HISS predicts that an Ga3≡N• dangling bond near the Si<sub>3</sub>N<sub>4</sub>/polar GaN interfaces (0.8 Å into the GaN from interface 2, the N face, (000-1), of GaN against Si3N4, total charge +1, reaction: N-H + H on an anion → bare N + H2) (remark: one path at one site in one model; the end was held apart, and is no minimum; a lower spin state wasn't relaxed; not checked against measurements) has a total-energy change from initial to final state of 5.84 eV.
DFT-HSE06 predicts that an O vacancy near the interface of SiO<sub>2</sub> on 4H-SiC, polar (0001)/(000-1) faces (3.1 Å into the amorphous SiO2 from interface 1, the Si face, (0001), of 4H-SiC against SiO2, total charge 0, reaction: Si-Si + H2O → Si-OH + H-Si) (remark: one path at one site in one model; not checked against measurements) has a total-energy change from initial to final state of -0.80 eV.
DFT-HSE06 gives near-interface trivalent silicon (two Si back bonds, one O back bond), SiO<sub>2</sub> on Si(001) (1.2 Å into the Si from interface 1, total charge 0, reaction: Si• + H2O → Si-OH + H) (remark: one path at one site in one model; the released atom ends up bonded, not free; an end point may not be fully relaxed; the path dips below its start; not checked against measurements) a total-energy change from initial to final state of -0.65 eV.
DFT-r2SCAN predicts that a Si dangling bond back-bonded to three Si atoms near the HfSiO<sub>4</sub>/Si(001) interface (0.6 Å into the Si from interface 1, the upper (001) face of Si against HfSiO4, total charge 0, reaction: Si• + HF → Si-F + H) (remark: one path at one site in one model; the released atom ends up bonded, not free; not checked against measurements) has a total-energy change from initial to final state of 0.75 eV.
DFT-r2SCAN gives O vacancy in the vicinity of the a-SiO<sub>2</sub>/a-HfO<sub>2</sub> interface (1.5 Å into the amorphous SiO2 from interface 1, total charge +2, reaction: H in the O vacancy + H on a nearby anion → the vacancy + H2) (remark: one path at one site in one model; the reactants have a lower arrangement; not checked against measurements) a total-energy change from initial to final state of -0.24 eV.
DFT-HSE06 gives an N dangling bond (backed by two Al and one Ga) near the interface of Si3N4 on the polar faces of Al0.25Ga0.75N (0.8 Å into the Al0.25Ga0.75N from interface 2, the N face, (000-1), of Al0.25Ga0.75N against Si3N4, total charge 0, reaction: N-H + H′2 → N-H′ + HH′) (remark: one path at one site in one model; an end point may not be fully relaxed; the path dips below its end; not checked against measurements) a total-energy change from initial to final state of 0.00 eV.
DFT-r2SCAN gives a Si dangling bond (backed by three Si) near the interface of Al2O3 on Si(001) (0.5 Å into the Si from interface 2, the lower (001) face of Si against Al2O3, total charge 0, reaction: Si• + HF → Si-F + H) (remark: one path at one site in one model; the released atom ends up bonded, not free; an end point may not be fully relaxed; the path dips below its end; the products have a lower arrangement; not checked against measurements) a total-energy change from initial to final state of -0.21 eV.
DFT-r2SCAN gives an O vacancy near the interface of monoclinic ZrO2(001) on amorphous SiO2 (0.2 Å into the monoclinic ZrO2 from interface 1, total charge +1, reaction: H in the O vacancy → the vacancy + H on a nearby anion) (remark: one path at one site in one model; not checked against measurements) a total-energy change from initial to final state of 1.83 eV.
HISS predicts that a single oxygen vacancy near the interface between (100)-oriented orthorhombic Hf<sub>0.5</sub>Zr<sub>0.5</sub>O<sub>2</sub> and the amorphous Al<sub>2</sub>O<sub>3</sub> beneath it (0.0 Å into the amorphous Al2O3 from interface 1, total charge 0, reaction: among the atoms of the O vacancy + H2, a step that breaks Al-H and Al-H and forms Zr-H and Hf-H) (remark: one path at one site in one model; the products have a lower arrangement; not checked against measurements) has a total-energy change from initial to final state of 0.12 eV.
DFT-HSE06 gives an O vacancy near the interface of amorphous HfO2 on amorphous InGaZn4O7 (5.5 Å into the amorphous HfO2 from interface 2, total charge +2, reaction: H in the O vacancy + H on a nearby anion → the vacancy + H2) (remark: one path at one site in one model; the H2 is bound to the site; the reactants have a lower arrangement; not checked against measurements) a total-energy change from initial to final state of 1.42 eV.
RPBE gives a Si dangling bond (backed by one Ge, one O and one Si) near the interface of HfO2/SiO2 on Si0.75Ge0.25(001) strained to Si (0.6 Å into the Si0.75Ge0.25 from interface 1, the upper (001) face of Si0.75Ge0.25 against SiO2, total charge 0, reaction: Si-H + H′2 → Si-H′ + HH′) (remark: one path at one site in one model; the same calculation in HSE06 missed its lab check) a total-energy change from initial to final state of -0.29 eV.
DFT-r2SCAN gives O vacancy in the vicinity of the a-InGaZnO<sub>4</sub>/a-SiO<sub>2</sub> interface (1.6 Å into the amorphous SiO2 from interface 1, total charge +2, reaction: H in the O vacancy + H on a nearby anion → the vacancy + H2) (remark: one path at one site in one model; an end point may not be fully relaxed; may include a change elsewhere in the stack; the path dips below its start; not checked against measurements) a total-energy change from initial to final state of 0.85 eV.
DFT-r2SCAN gives O-vacancy defect near the interface between Si<sub>4</sub>O<sub>5</sub>N<sub>2</sub> and Si(001) (0.3 Å into the amorphous Si4O5N2 from interface 1, total charge +1, reaction: Si-H-Si → Si-Si + H on a nearby anion) (remark: one path at one site in one model; an end point may not be fully relaxed; the path dips below its start; the products have a lower arrangement; not checked against measurements) a total-energy change from initial to final state of 1.28 eV.
r2SCAN+rVV10 predicts that a regular Zn-O bond near the interface of amorphous Al2O3 on amorphous InGa3Zn2O8 (0.5 Å into the amorphous InGa3Zn2O8 from interface 2, total charge 0, reaction: among the atoms of Zn-O + H2O, a step that breaks O-Al, Al-O and O-H and forms In-O, O-Al and O-H) (remark: one path at one site in one model; not checked against measurements) has a total-energy change from initial to final state of 0.22 eV.
HISS predicts that an N vacancy near the interface of h-BN on monolayer MoS2 (1.8 Å into the h-BN from interface 1, total charge +2, reaction: H in the N vacancy → the vacancy + H on a nearby anion) (remark: one path at one site in one model; not checked against measurements) has a total-energy change from initial to final state of 0.84 eV.
DFT-HSE06 gives near-interface trivalent germanium (two Ge back bonds, one O back bond), GeO<sub>2</sub> on Ge(001) (0.9 Å into the Ge from interface 1, total charge 0, reaction: Ge-H + H2O → Ge-OH + H2) (remark: one path at one site in one model; an end point may not be fully relaxed; the path dips below its start; the products have a lower arrangement; not checked against measurements) a total-energy change from initial to final state of 0.41 eV.